Calculated properties

At the DFT (PBEsol) level, Mg₂Sc₆O (No. 225) shows a bulk modulus of 66 GPa.

At the r2SCAN meta-GGA level, Au₄In₂Sb (No. 166) (remark: doubtful: it relaxed to a cell whose proportions differ from the given one's by over 8%) shows a bulk modulus of 57 GPa.

At the HSE06 hybrid DFT level, HfPtNiZn (No. 216) shows a bulk modulus of 173 GPa.

According to PET-OMat-S (machine-learned potential), Hf₈Co₄Sn₃Sb (No. 8) has a bulk modulus of 112 GPa.

At the EAM (force field) level, TiAu₉ (No. 12) shows a bulk modulus of 157 GPa.

According to DFT (PBEsol), AuAg₄In (No. 65) has a bulk modulus of 117 GPa.

At the DFT (PBEsol) level, CrFe₂Ni₅ (No. 139) (remark: doubtful) shows a bulk modulus of 212 GPa.

At the r²SCAN+D3(BJ) level, GeBiTe₃ (No. 162) shows a bulk modulus of 23 GPa.

At the PET-OMat-S (machine-learned potential) level, La2PAs (R-3m) shows a bulk modulus of 67 GPa.

At the PET-OMat-S (machine-learned potential) level, Ba₃HfTiMnO₉ (No. 156) shows a bulk modulus of 151 GPa.

According to PET-OMAD-S (machine-learned potential), BaRu₂BP (No. 107) has a bulk modulus of 89 GPa.

At the MACE-MPA-0 (machine-learned potential) level, PdPt₂Al (No. 123) shows a bulk modulus of 198 GPa.

At the PET-OMat-S (machine-learned potential) level, Co₂Pt₂Cu₃ (No. 12) shows a bulk modulus of 173 GPa.

At the SevenNet-l3i5 (machine-learned potential) level, BaSrW₂O₈ (No. 119) shows a bulk modulus of 51 GPa.

According to PET-OMat-S (machine-learned potential), Hf₃PdNiCuAl₃ (No. 174) has a bulk modulus of 128 GPa.

At the MACE-MPA-0 (machine-learned potential) level, V₅Mo₃ (No. 123) shows a bulk modulus of 238 GPa.

According to r2SCAN meta-GGA, Pd₃B (No. 182) has a bulk modulus of 186 GPa.

According to DFT (PBEsol), GdPt₂Ge₂ (No. 129) has a bulk modulus of 144 GPa.

At the PET-OMat-S (machine-learned potential) level, V₂WPd₁₂ (No. 87) shows a bulk modulus of 184 GPa.

According to PET-OMat-S (machine-learned potential), ordered Cs₀.₂₅Rb₀.₇₅Au (No. 166) has a bulk modulus of 12 GPa.

At the PET-MAD-S 1.6 (machine-learned potential) level, Na₃BaSr₂AsSb₂ (No. 38) shows a bulk modulus of 30 GPa.

According to r2SCAN meta-GGA, Li4Ba2As3P (Amm2) has a bulk modulus of 42 GPa.

According to DFT (PBEsol), CaNi2Ga2 (P4/nmm) has a bulk modulus of 98 GPa.

At the DFT (PBEsol) level, ScFe₄Ga₄Al₄ (No. 139) shows a bulk modulus of 135 GPa.